Simulation summary

When the elementary step BH$_2$OC(CF$_3$)(CHC(CF$_3$)(O))* → BHOC(CF$_3$)(CHC(CF$_3$)(O))* + H* over the Ru(0001) slab is calculated with r²SCAN+rVV10//rev-vdW-DF2 (remark: the same calculation in rev-vdW-DF2 missed its lab check; a lower, chelated state may have been missed; DFT didn't follow the whole path), the activation energy from the adsorbed reactant is 0.09 eV.